First-principles data

crystal; system; method; remark; result
SiH3N(CH3)2 on the Co/Si-terminated (100) surface of CoSi; -; optB88-vdW//rev-vdW-DF2; "the same calculation in rev-vdW-DF2 missed its lab check; some starts fell apart, so it may be short-lived"; "adsorption energy (negative if bound) -1.97 eV; formation energy (against CH4(g), NH3(g), SiH4(g) and H2(g)) -0.39 eV"
DMA on clean Mo(110); molecular adsorption, coverage 0.89 nm⁻²; rev-vdW-DF2; the same calculation in r2SCAN+rVV10 missed its lab check; adsorption energy (negative if bound) -1.31 eV
aniline adsorbed on hydroxylated monoclinic ZrO2(-111), with 4.5 bridging OH per nm²; coverage 0.75 per nm², intact; RPA+rSE@PBEsol//r2SCAN+rVV10; "not checked against measurements; a bond of the surface opens"; adsorption energy (negative if bound) -1.39 eV
SiH2 on clean W(110); molecular adsorption, coverage 0.88 nm⁻²; r2SCAN+rVV10; "this method missed its lab check; at best metastable, as a reacted form is lower in r2SCAN+rVV10"; adsorption energy (negative if bound) -5.09 eV